Calculated properties

At the r2SCAN+rVV10 level, Pb4MgS3Se2 (I4mm) shows a calculated smallest direct gap of 0.940 eV.
According to evGW0@r2SCAN, KNaMgTe2 (I-4m2) has a calculated smallest direct gap of 3.374 eV.